Computed values

We ran one-shot HSE06 on r²SCAN+rVV10 orbitals and geometries on a slab model of the orthorhombic Pca21 ZrO$_2$ (100) surface (free-standing, 6 cation layers) (polar axis [001], F-substituted surfaces, 1 O per 26 Å² on each face exchanged for 2 F apiece) (remark: not checked against measurements; the k-mesh can miss a band edge) and found that its EA (bulk band edge, mean of both faces) is 3.32 eV.
We ran one-shot HSE06 on r²SCAN+rVV10 orbitals and geometries on an isolated slab with 12 metal-atom layers built from bulk non-polar Pbcn HfO$_2$ in the (011) orientation (clean slab, indexed to a 4.9 × 5.7 × 5.2 Å bulk cell) (remark: not checked against measurements; the k-mesh can miss a band edge) and found that its EA (bulk band edge, mean of both faces) is 2.16 eV.
We ran one-shot HSE06 on r²SCAN+rVV10 orbitals and geometries on a slab model of the orthorhombic Pca21 Hf$_{0.5}$Zr$_{0.5}$O$_2$ (101) surface (free-standing, 8 cation layers) (polar axis c, Hf and Zr in alternate planes, at -1.5% biaxial strain, with 1 × (OH⁻ added on the positive face and H⁺ added on the negative face) per 36 Å² cell) (remark: not checked against measurements; sensitive to the arrangement of H; the k-mesh can miss a band edge) and found that its electron affinity (EA) based on the bulk conduction band edge, on the face with positive polarisation charge is 1.28 eV and its bulk-based EA of the negatively polarized surface is 1.24 eV.